{"formula": "BaAu2O4", "sg": "#88", "case": "uniaxial [001] strain of +2.4%, laterally clamped", "xc": "DFT-r2SCAN", "ε_s": 11}
{"formula": "Ba2ScTaO6", "sg": "#123", "xc": "SevenNet-0 (machine-learned potential)", "cell volume per atom [Å^3/atom]": 14}
{"formula": "Cu2In3", "sg": "P-3m1", "case": "on the lattice of Pd2In3", "xc": "DFT-HSE06", "calculated E_g [eV]": 0.0}
{"formula": "Ti3Ru4Cu", "sg": "R-3m", "case": "on the lattice of Ti3Ru4Al", "xc": "DFT-r2SCAN", "mean nearest-neighbor separation [Å]": 2.592, "mean bond length between the Cu site and its 8 nearest neighbours [Å]": 2.657}
{"formula": "Sr4PBiO", "sg": "#107", "xc": "MACE-MPA-0+D3(BJ) (machine-learned potential)", "remark": "without LO-TO splitting", "highest phonon wavenumber at q = 0 (without LO–TO splitting) [cm⁻¹]": 302}
{"formula": "Mg4SbAs7", "sg": "P1", "xc": "DFT-r2SCAN", "remark": "doubtful", "directionally averaged hole effective mass (harmonic mean) [m_e]": 0.599}
{"formula": "Cs2HgSe", "sg": "#225", "xc": "DFT-PBEsol", "electron effective mass [m_e]": 0.28}
{"formula": "Rb3K3TeS2Se3", "sg": "#146", "case": "ε_[1-100] = -1.5%, uniaxial", "xc": "DFT-r2SCAN", "cell volume per atom [Å^3/atom]": 37}